Computed values

Compound & Symmetry & Functional & Result \\
\hline
SnRhNiTi & F-43m, cubic & r²SCAN & 5s orbital population per Sn atom (occupied states) 1.3; band center ε_5s − EF of occupied Sn states -9.00 eV; 5p orbital population per Sn atom (occupied states) 3.1; band center ε_5p − EF of occupied Sn states -4.22 eV \\
Ta3RuS8 & Imm2, orthorhombic & r²SCAN+rVV10 & 4d orbital population per Ru atom (occupied states) 6.8; band center ε_4d − EF of occupied Ru states -3.64 eV; 5d orbital population per Ta atom (occupied states) 3.8; 3p orbital population per S atom (occupied states) 4.4; band center ε_3p − EF of occupied S states -3.78 eV \\
Os7Er4Ge6 & Im-3m, cubic & r²SCAN & 5d orbital population per Er atom (occupied states) 2.2; band center ε_5d − EF of occupied Er states -3.08 eV; 5d orbital population per Os atom (occupied states) 7.1; band center ε_5d − EF of occupied Os states -2.37 eV; 4s orbital population per Ge atom (occupied states) 1.3; band center ε_4s − EF of occupied Ge states -9.15 eV \\
C4H14F4N2Si & P21/c, monoclinic & r²SCAN+rVV10 & 2p orbital population per C atom (occupied states) 3.2; occupied C 2p band center relative to the valence band maximum -2.61 eV; 2p orbital population per F atom (occupied states) 5.7; occupied F 2p band center relative to the valence band maximum -2.16 eV \\
Y2PdCu & P4/mmm & r²SCAN & 4d orbital population per Y atom (occupied states) 2.1; band center ε_4d − EF of occupied Y states -2.17 eV; 4d orbital population per Pd atom (occupied states) 9.3; band center ε_4d − EF of occupied Pd states -3.41 eV; 3d orbital population per Cu atom (occupied states) 9.7; band center ε_3d − EF of occupied Cu states -3.14 eV \\
Sr2ZnO2BrCl & I4mm & r²SCAN & 3p orbital population per Cl atom (occupied states) 5.7; occupied Cl 3p band center relative to the valence band maximum -4.36 eV \\
Ni8La2As & Amm2, orthorhombic & r²SCAN & 5d orbital population per La atom (occupied states) 2.5; band center ε_5d − EF of occupied La states -2.82 eV; 4f orbital population per La atom (occupied states) 0.2; band center ε_4f − EF of occupied La states -1.79 eV; 3d orbital population per Ni atom (occupied states) 8.8; band center ε_3d − EF of occupied Ni states -1.84 eV \\
Y3AsTe2 & C2/m, monoclinic & r²SCAN+rVV10 & 4d orbital population per Y atom (occupied states) 2.1; 4s orbital population per As atom (occupied states) 1.5; band center ε_4s − EF of occupied As states -11.57 eV; 4p orbital population per As atom (occupied states) 3.9; band center ε_4p − EF of occupied As states -3.49 eV; 5s orbital population per Te atom (occupied states) 1.6 \\
ordered Hf0.2Zr0.8Fe & P4/mmm, tetragonal & r²SCAN & 5d orbital population per Hf atom (occupied states) 3.1; band center ε_5d − EF of occupied Hf states -2.19 eV; 4d orbital population per Zr atom (occupied states) 3.2; band center ε_4d − EF of occupied Zr states -2.11 eV; 3d orbital population per Fe atom (occupied states) 6.9; band center ε_3d − EF of occupied Fe states -1.53 eV \\
U3InLi3Se8 & R-3m, rhombohedral & r²SCAN & 4p orbital population per Se atom (occupied states) 4.6; band center ε_4p − EF of occupied Se states -3.23 eV \\
SnAl4Ag15 & P4/mmm, tetragonal & r²SCAN & 5p orbital population per Sn atom (occupied states) 3.1; band center ε_5p − EF of occupied Sn states -3.31 eV \\
BiSn2Zn & R3m, rhombohedral & r²SCAN+rVV10 & 3d orbital population per Zn atom (occupied states) 9.9; band center ε_3d − EF of occupied Zn states -7.71 eV; 5s orbital population per Sn atom (occupied states) 1.7; band center ε_5s − EF of occupied Sn states -6.88 eV; 5p orbital population per Sn atom (occupied states) 2.7; band center ε_5p − EF of occupied Sn states -3.05 eV \\
Cu14GeSi & Amm2 & r²SCAN & 3p orbital population per Si atom (occupied states) 3.2; band center ε_3p − EF of occupied Si states -4.91 eV \\
TcSO6F & P21/c, monoclinic & r²SCAN+rVV10 & 2p orbital population per F atom (occupied states) 5.4; occupied F 2p band center relative to the valence band maximum -5.06 eV \\
CsRbSbF5 & Cmcm & r²SCAN & 5p orbital population per Cs atom (occupied states) 5.9; occupied Cs 5p band center relative to the valence band maximum -6.43 eV; 4p orbital population per Rb atom (occupied states) 6.0; occupied Rb 4p band center relative to the valence band maximum -8.67 eV; 5s orbital population per Sb atom (occupied states) 1.5; occupied Sb 5s band center relative to the valence band maximum -5.20 eV \\
Ag2AlAsSe4 & I-4 & r²SCAN+rVV10 & 4p orbital population per Se atom (occupied states) 4.6; occupied Se 4p band center relative to the valence band maximum -3.30 eV \\
MnAs2F12 & P-1, triclinic & r²SCAN+U+rVV10 & 3d orbital population per Mn atom (occupied states) 5.1; occupied Mn 3d band center relative to the valence band maximum -1.29 eV; 4s orbital population per As atom (occupied states) 0.6; occupied As 4s band center relative to the valence band maximum -10.25 eV; 4p orbital population per As atom (occupied states) 0.9; occupied As 4p band center relative to the valence band maximum -6.44 eV \\
InV4C2P & P-6m2, hexagonal & r²SCAN & 2p orbital population per C atom (occupied states) 3.3; band center ε_2p − EF of occupied C states -4.60 eV; 3p orbital population per P atom (occupied states) 3.6; band center ε_3p − EF of occupied P states -4.54 eV \\
ZnBaO2 & Pnma, orthorhombic & r²SCAN & 5p orbital population per Ba atom (occupied states) 5.9; occupied Ba 5p band center relative to the valence band maximum -10.76 eV; 3d orbital population per Zn atom (occupied states) 9.9; occupied Zn 3d band center relative to the valence band maximum -4.80 eV; 2p orbital population per O atom (occupied states) 5.4; occupied O 2p band center relative to the valence band maximum -1.57 eV \\
Y2LaTe3 & P-3m1, trigonal & r²SCAN+rVV10 & 5p orbital population per Te atom (occupied states) 4.5; band center ε_5p − EF of occupied Te states -4.46 eV \\
PuCaGe2O7 & C2, monoclinic & r²SCAN+U & 4p orbital population per Ge atom (occupied states) 1.0; occupied Ge 4p band center relative to the valence band maximum -4.38 eV; 2p orbital population per O atom (occupied states) 5.0; occupied O 2p band center relative to the valence band maximum -2.66 eV \\
BaPd2In2 & I4/mmm & r²SCAN & 5p orbital population per Ba atom (occupied states) 5.9; band center ε_5p − EF of occupied Ba states -13.63 eV; 4d orbital population per Pd atom (occupied states) 9.4; band center ε_4d − EF of occupied Pd states -2.92 eV; 5s orbital population per In atom (occupied states) 1.3; band center ε_5s − EF of occupied In states -5.53 eV \\
InTiPd2 & P4/mmm, tetragonal & r²SCAN & 4d orbital population per Pd atom (occupied states) 9.3; band center ε_4d − EF of occupied Pd states -3.63 eV; 3d orbital population per Ti atom (occupied states) 2.7; band center ε_3d − EF of occupied Ti states -2.36 eV; 5s orbital population per In atom (occupied states) 1.1; band center ε_5s − EF of occupied In states -6.17 eV \\
AuZrSc2N & P4/mmm, tetragonal & r²SCAN & 3d orbital population per Sc atom (occupied states) 1.8; band center ε_3d − EF of occupied Sc states -2.05 eV; 4d orbital population per Zr atom (occupied states) 2.9; band center ε_4d − EF of occupied Zr states -2.09 eV; 5d orbital population per Au atom (occupied states) 9.5; band center ε_5d − EF of occupied Au states -4.59 eV \\